Simulation summary

Within r2SCAN + transition-state theory, interstitial Cl in amorphous In-Ga-Zn oxide (In:Ga:Zn = 4:2:3) (mean over sites) (remark: a learned potential made the glass; not checked against measurements; a lower hop is often missed; one hop doesn't show how mobile it is) is found to have a log10 of the Cl hopping rate in s⁻¹ over the lowest barrier, charge state -1, at 100 °C of -2.3, a log10 of the Cl hopping rate in s⁻¹ over the lowest barrier, charge state -1, at 250 °C of 2.0 and a log10 of the Cl hopping rate in s⁻¹ over the lowest barrier, charge state -1, at 400 °C of 4.4.
Within HSE06 + transition-state theory with r2SCAN prefactors, the molecular O2 interstitial defect in amorphous InGaO (In/Ga = 1/1) (average over sites adjacent to voids) (remark: a learned potential made the glass; not checked against measurements; only 4 of 8 sites gave a value; it may sooner change its charge at most sites; a lower hop is often missed; one hop doesn't show how mobile it is) is found to have a log₁₀(k/s⁻¹) of the lowest-barrier O2 migration hop at 100 °C, q = 0 of -22.9, a log₁₀(k/s⁻¹) of the lowest-barrier O2 migration hop at 250 °C, q = 0 of -12.8 and a log₁₀(k/s⁻¹) of the lowest-barrier O2 migration hop at 400 °C, q = 0 of -7.3.